First-principles data

Calculations on N on O's site next to S on O's site in wurtzite ZnO [P63mc] (charge 0, spin 1/2, about Cs symmetry, nucleus: Zn with 3 O at 1.96 to 1.99 Å and 1 N at 1.97 Å, 1.97 Å from the atom with the most spin, mean of 2 alike) with PBEsol on HSE06 geometries (remark: the isotropic part lacks core polarization) yield an isotropic ⁶⁷Zn hyperfine coupling a of -3.22 MHz and an axial ⁶⁷Zn hyperfine coupling b (A∥ = a + 2b) of 4.72 MHz.

Calculations on Ge on Al's site next to Zn on Al's site in alpha-Al2O3 [R-3c] (charge -1, spin 1/2, about C3 symmetry, nucleus: Zn with 6 O at 1.93 to 2.22 Å, part of the defect, 2.8 Å from the atom with the most spin) with DD-PBE0 on HSE06 geometries (remark: this charge is never the stable one; the isotropic part lacks core polarization) yield an isotropic ⁶⁷Zn hyperfine coupling a of -1.10 MHz and an axial ⁶⁷Zn hyperfine coupling b (A∥ = a + 2b) of 0.09 MHz.

With DD-PBE0 on HSE06 geometries, we obtain for a defect pair of zinc replacing gallium and a nitrogen vacancy defect in GaN (charge +1, spin 1/2, about Cs symmetry, nucleus: Zn with 3 N at 1.95 to 1.96 Å, part of the defect, 3.5 Å from the atom with the most spin) (remark: this charge is never the stable one; the isotropic part lacks core polarization) an isotropic ⁶⁷Zn hyperfine coupling a of -3.52 MHz and an axial ⁶⁷Zn hyperfine coupling b (A∥ = a + 2b) of 3.37 MHz.